crystal; case; method; remark; result
non-crystalline InGaZnO₄; Ga atom (bonded to 4 O at 1.83 to 1.87 Å), melt-quench model no. 1, without defects; HSE06 on r²SCAN geometries; "such values missed their lab check; a learned potential made the glass"; quadrupole interaction constant C_Q of the ⁷¹Ga nucleus -7.5 MHz
amorphous oxide with a metal composition of In:Ga:Zn = 2:1:1; "Ga atom (bonded to 4 O; 3.75 Å from the defect) at an O vacancy holding two H (charge 0; as two H on metals; the missing O was bonded to 2 In and 2 Zn; nearest metals Zn at 2.0 Å, In at 2.1 Å, In at 2.2 Å, Zn at 2.5 Å and Zn at 3.4 Å)"; r²SCAN; "such values missed their lab check; a learned potential made the glass"; "quadrupole interaction constant C_Q of the ⁷¹Ga nucleus -19.4 MHz; ηQ 0.88"
a-Ga-Zn-O (cation ratio Ga:Zn = 5:1); "Ga atom (bonded to 4 O; 3.97 Å from the defect) at an O vacancy holding two H (charge +2; as one H on metal and a hydroxyl; the missing O was bonded to 3 Ga; nearest metals Ga at 1.8 Å, Ga at 1.9 Å, Ga at 2.2 Å, Ga at 3.4 Å and Ga at 3.7 Å)"; r²SCAN; "such values missed their lab check; a learned potential made the glass"; "quadrupole interaction constant C_Q of the ⁷¹Ga nucleus -15.4 MHz; ηQ 0.64"
amorphous oxide with a metal composition of In:Ga:Zn = 1:1:4; "Ga atom (bonded to 5 O; 3.71 Å from the defect) at an O vacancy (charge 0; the missing O was bonded to 1 In and 3 Zn; nearest metals Zn at 1.5 Å, Zn at 1.7 Å, Zn at 1.8 Å, In at 2.3 Å and Zn at 3.3 Å)"; LAK on r²SCAN geometries; "such values missed their lab check; a learned potential made the glass"; quadrupole interaction constant C_Q of the ⁷¹Ga nucleus -13.5 MHz
amorphous oxide with a metal composition of In:Ga:Zn = 1:3:2; "Ga atom (bonded to 4 O; 3.51 Å from the defect) at an O vacancy holding two H (charge 0; as two H on metals; the missing O was bonded to 2 In, 1 Ga and 1 Zn; nearest metals In at 1.6 Å, Ga at 1.8 Å, Zn at 2.7 Å, In at 3.3 Å and Ga at 3.8 Å)"; r²SCAN; "such values missed their lab check; a learned potential made the glass; the structure isn't a minimum in HSE06; includes a lasting rearrangement of the glass"; "quadrupole interaction constant C_Q of the ⁷¹Ga nucleus 21.1 MHz; ηQ 0.45"
amorphous Ga2O3; "Ga atom (bonded to 5 O; 3.47 Å from the defect) at an O vacancy (charge +2; the missing O was bonded to 3 Ga; nearest metals Ga at 1.7 Å, Ga at 2.0 Å, Ga at 2.0 Å, Ga at 3.0 Å and Ga at 3.5 Å)"; HSE06 on r²SCAN geometries; "such values missed their lab check; a learned potential made the glass; includes a lasting rearrangement of the glass"; quadrupole interaction constant C_Q of the ⁷¹Ga nucleus -21.2 MHz
amorphous Ga-Zn oxide (Ga:Zn = 1:2); Ga atom (bonded to 4 O at 1.81 to 1.92 Å), defect-free, quenched sample 2; HSE06 on r²SCAN geometries; "such values missed their lab check; a learned potential made the glass"; quadrupole interaction constant C_Q of the ⁷¹Ga nucleus 22.5 MHz
amorphous oxide with a metal composition of In:Ga:Zn = 2:1:2; "Ga atom (with a share of the trapped electrons; neighbours O at 1.86, 1.90, 1.91 and 1.99 Å; nearest metal In at 2.65 Å; 2.7 Å from the defect) at interstitial H (charge -1; as a hydroxyl; nearest metals Zn at 2.3 Å, In at 2.5 Å, Zn at 2.5 Å, In at 2.6 Å and Ga at 2.7 Å)"; LAK on r²SCAN geometries; "such values missed their lab check; a learned potential made the glass; it may ionize in a larger cell; metals trap two of the electrons, and in HSE06 such forms are almost never as stable as charge +1; includes a lasting rearrangement of the glass"; "quadrupole interaction constant C_Q of the ⁷¹Ga nucleus -8.6 MHz; ηQ 0.82"